Simulation summary

- LiYPtPb (F4̄3m, no. 216): DFT (r2SCAN) hole mass (harmonic mean over directions) 0.186 m_e
- BaZn3Si (I4mm): PET-MAD-S 1.6 (machine-learned potential) volume 20.8 Å³ per atom
- calcium ferrite-type CaAl₂O₄: DFT-PBEsol formation energy -3.11 eV per atom; vs expt.: CaAl2O4 (P21/c): formation enthalpy = -556.18 kcal/mol, or -3.4455 eV/atom (298 K)
- MgZrIrIn (F4̄3m, no. 216), ε_biax = +3% in the (001) plane: DFT (r2SCAN) energy relative to the unstrained cell 11.84 meV/atom, mean in-plane stress, positive in tension 3.657 GPa
- La2AgCuSi2 (P-6m2): DFT (r2SCAN) formation energy -0.63 eV per atom
- SiGe5P8 (Cc): PET-MAD-S 1.6 (machine-learned potential) volume 22.0 Å³ per atom
- Al7NP6 (I-4m2): DFT-PBEsol formation energy -0.60 eV per atom
- Y2PdGa (P4/mmm): MACE-MPA-0 (machine-learned potential) (remark: without LO-TO splitting) highest zone-center phonon 146 cm⁻¹
- BaCaMo₂O₈ (I4̄, no. 82): DFT-PBEsol (remark: doubtful) hole mass (harmonic mean over directions) 2.442 m_e
- Mg₄SeTe₃ (I4̄2m, no. 121), ε_biax = -1.6% in the (001) plane: DFT (r2SCAN) static dielectric constant 7.2
- Ga₂Al₃Sb₅ (C2, no. 5): hybrid DFT (HSE06) calculated band gap 1.48 eV
- La₂Rh₃Ge (R3̄m, no. 166), ε_biax = -1.5% in the (0001) plane: hybrid DFT (HSE06) (remark: without LO-TO splitting) highest zone-center phonon 258 cm⁻¹